DFT results

Within r²SCAN ΔSCF on r²SCAN+rVV10 geometries, a surface Hf atom (bonded to 6 O, and to N of the adsorbate; 1.5 Å below the adsorbate-free surface's top heavy atom; one of 2 alike) beside intact adsorbed Sn(NMe2)4 on monoclinic HfO2(-111) hydroxylated to 2.3 bridged and 2.3 terminal OH groups/nm² (adsorbed at a surface density of 0.76 × 10¹⁴ per cm²) (remark: its lab check passed, but had no case like this; at best metastable, as a reacted form is lower; less sure for a transition metal in a compound) is found to have a core-level Hf 4f7/2 binding-energy shift (relative to the substrate's own line) of -0.03 eV, an initial-state part of the Hf 4f7/2 shift (relative to the substrate's own line) of -0.05 eV and a final-state (screening) part of the Hf 4f7/2 shift (relative to the substrate's own line) of 0.02 eV.